DFT results

[HSEsol+SOC] C₂TaZr₃ (C2/m) (remark: doubtful: it includes the strain energy of another functional's geometry): energy relative to the ordered P3̄m1 structure = -15.31 meV per atom
[optPBE-vdW] AgCuSnY (F4̄3m): mean atomic volume = 20 Å^3/atom